Computed values

SrTiIrGa [F-43m, #216] by r2SCAN → V/N 18.1 Å^3/atom
KTlSSe [I2_12_12_1, #24] by PBEsol → V/N 31.4 Å^3/atom
K2TeBr4I2 [I4/m, #87], -1.5% biaxial strain in the (001) plane by r2SCAN → softest optical mode frequency at q = 0 (negative if unstable) 18.68 cm^-1, direction-averaged optical dielectric constant 4.200, directionally averaged long-wavelength refractive index 2.049, linear birefringence (e-ray index minus o-ray index) 0.176
Ti2V2CN3 [Cmmm, #65] by PBEsol (remark: without LO-TO splitting) → highest-frequency Γ mode without LO–TO splitting 723 cm^-1
Fr2RhF5 [P4/mmm] by PBEsol (remark: without LO-TO splitting) → highest-frequency Γ mode without LO–TO splitting 501 cm^-1
Al3P2As [P-4m2, #115] by r2SCAN → density 2.830 g/cc, mean nearest-neighbor separation 2.392 Å, lattice constant a 3.921 Å, cell parameter along the c axis 16.63 Å, average nearest-neighbor distance at the 4-coordinate Al site 2.401 Å
Ti4N2PSe [P-6m2, #187] by WC → mean density of states in a window of roughly ±0.2 eV centred on EF 0.389 states/eV per atom
Pb3SnSeTe3 [P4/mmm, #123] by LDA (remark: without LO-TO splitting) → highest-frequency Γ mode without LO–TO splitting 121 cm^-1